Simulation summary

ωB97M-V//ωB97X-D3(BJ) run on ClOF⁻(g) → ClO⁻(g) + F(g) (remark: not checked against measurements) finished: energy of dissociation at 0 K = 2.32 eV